[DFT-PBEsol] Li₆S₂HI [C2]: shortest H–neighbor distance in the first coordination shell = 1.838 Å, longest H–neighbour distance in the first coordination sphere = 1.856 Å
[DFT-r2SCAN] LaHO₂ [P2₁/m]: shortest H–neighbor distance in the first coordination shell = 0.967 Å, longest H–neighbour distance in the first coordination sphere = 0.967 Å